First-principles data

Ta5W6Mo (Immm), (001) surface, 13.5 Å film | HSEsol (remark: doubtful: it includes the strain energy of another functional's geometry) | surface energy per unit area: 3.47 J/m^2
Rb2LiTiCl6(10-10) slab (P-3m1), 12.1 Å film | DFT-HSE06 | ionization potential: 5.27 eV